Computed values

HSE06@PBE predicts that a (100)-oriented film of zirconia (roughly 7 Å in thickness, outermost O sites occupied by Se) (remark: doubtful: the step to a band edge, which was taken from another method's bands, may not hold here) has an ionization potential (IP) of 5.81 eV.
r2SCAN gives tetragonal ordered Si₁.₅Ge₀.₅C (space group #119) a density of states within about 0.4 eV of the Fermi energy of 0.163 states/eV per atom.
LDA predicts that monoclinic AsIn₄PSb₂ (space group #6) has an energy of mixing ΔE_mix (reference states: In₄AsSb₃ and In₄AsP₃, both in space group Amm2) of 28.04 meV atom⁻¹, a G_VRH of 23.60 GPa, a Young's modulus (Voigt–Reuss–Hill average) of 61.71 GPa, a maximum zone-centre vibrational frequency of the computational cell of 297.9 cm⁻¹, a polycrystalline Poisson's ratio ν (Hill average) of 0.307 and a H_V (empirical estimate) of 3.564 GPa.
PBE+D3(BJ) predicts that trigonal SeTeZr (space group #164) has an a-axis lattice constant of 3.800 Å, a c of 12.60 Å, a crystal density of 6.278 g/cc, a mean distance to the closest neighbouring atom of 2.745 Å and an average layer-to-layer distance of 6.298 Å.
PBE predicts that a neutral P-site vacancy (next to 1 Ga and 3 In) in rhombohedral AlGaIn₂P₄ (space group #160) (32-atom supercell) has a mean radial displacement of the defect's first coordination shell (positive outward) of -0.142 Å and a displacement d_max of the most displaced host atom of 0.263 Å.
PBEsol predicts that cubic Bi₃La (space group #221) has a mean atomic volume of 30.1 Å³/atom.
HSE06@PBE predicts that the (11-20) face of trigonal lithium niobate (5.2 Å slab) has a computed direct band gap of 5.402 eV. Measurements on bulk LiNbO3 (R3c) find a smallest direct gap of 4.3 eV (single crystal, 298 K, direct transition).
MACE-MPA-0 (machine-learned potential) gives Ba2LaNbO6 (space group C2/m) a ΔE_f of -3.13 eV atom⁻¹.